First-principles data

- HfNbTi$_{2}$O$_{8}$ (space group Cmmm): r²SCAN calculated density 6.034 g cm⁻³, avg. NN distance r$_{NN}$ 1.994 Å, unit-cell parameter a 6.634 Å, b lattice parameter 6.676 Å, c-axis length 6.153 Å, average of the 6 shortest interatomic distances from the Nb site 2.003 Å
- ZrAlInC (space group P-6m2): r²SCAN calculated density 6.057 g cm⁻³, avg. NN distance r$_{NN}$ 2.410 Å, unit-cell parameter a 3.287 Å, c-axis length 14.36 Å, average of the 3 shortest interatomic distances from the Al site 2.106 Å
- RuNi$_{3}$Si$_{8}$ (space group P4/mmm): PBE calculated density 5.026 g cm⁻³, avg. NN distance r$_{NN}$ 2.361 Å, unit-cell parameter a 3.890 Å, c-axis length 10.96 Å, average of the 8 shortest interatomic distances from the Ru site 2.432 Å
- ZrNiSi$_{2}$ (space group P4/mmm): PBE calculated density 5.854 g cm⁻³, avg. NN distance r$_{NN}$ 2.723 Å, unit-cell parameter a 3.947 Å, c-axis length 3.753 Å, average of the 12 shortest interatomic distances from the Zr site 2.746 Å